First-principles data

When the third transition state in the aqueous cleavage of the Si-N bond of Si(OH)3-NHCH3 (a cluster model of SiCN) by OH⁻ (3 further explicit waters, etchant at 1 mol/L, associative path; at this point: H transfer) is calculated with B3LYP-D4/C-PCM, the Si–N distance to the leaving group is 2.054 Å and the absolute value of the imaginary frequency is 828 1/cm.
When the second intermediate in the aqueous cleavage of the Si-N bond of Si(OH)2F-NHSiH3 (a cluster model of silicon nitride) by F⁻ (3 further explicit waters, etchant at 1 mol/L, associative path; at this point: adduct) is calculated with B3LYP-D4/C-PCM, the Si–N distance to the leaving group is 1.984 Å.